Simulation summary

* α-cristobalite SiO2(101) with 4.9 single silanols per nm², reaction O-HfCl3* + MeOH → O-HfCl2(OMe)* + HCl (co-reactant's ligand exchange; following O-H* + HfCl4 → O-HfCl3* + HCl; the grafted Hf is bonded to one O and one OH of the surface), 1.63 nm² cell: transition-state theory on ωB97M-V//r²SCAN+rVV10 (remark: r2SCAN+rVV10 missed its lab check on barriers; the products lie above the transition state) log10 of the reaction rate per free site in s⁻¹ from the gas at 1 Torr and 300 °C 0.9, log10 of the reaction rate per free site in s⁻¹ from the gas at 1 Torr and 400 °C 0.9, lg(k/s⁻¹), adsorbed state → TS, at 100 °C -2.3, lg(k/s⁻¹), adsorbed state → TS, at 200 °C 0.9, lg(k/s⁻¹), adsorbed state → TS, at 300 °C 2.9, lg(k/s⁻¹), adsorbed state → TS, at 400 °C 4.3
* otherwise H-passivated Si(001)-2×1 surface, reaction Si3H8(g) → Si2H5* + SiH3* (dissociative adsorption) at neighbouring atoms of two dimers in one row (bare Si and bare Si), 2.36 nm² simulation cell: transition-state theory on r²SCAN+rVV10 (remark: this method missed its lab check on barriers) log10 of the reaction rate per free site in s⁻¹ from the gas at 1 Torr and 400 °C 1.8, log10 of the reaction rate per free site in s⁻¹ from the gas at 1 Torr and 600 °C 1.6, log10 of the reaction rate per free site in s⁻¹ from the gas at 1 Torr and 800 °C 1.6, log10 of the reaction rate per free site in s⁻¹ from the gas at 1 Torr and 1000 °C 1.5, lg(k/s⁻¹), adsorbed state → TS, at 400 °C 9.9, lg(k/s⁻¹), adsorbed state → TS, at 600 °C 10.4